With SevenNet-0 (machine-learned potential), we obtain for hexagonal In₃Au₂IrY₃ [P6̄2m, No. 189] (remark: without LO-TO splitting) a top zone-centre optical mode of 138 1/cm.
With SevenNet-0 (machine-learned potential), we obtain for tetragonal Al₄NiSc₂Si₂ [I4/mmm, No. 139] (remark: without LO-TO splitting) a top zone-centre optical mode of 327 1/cm.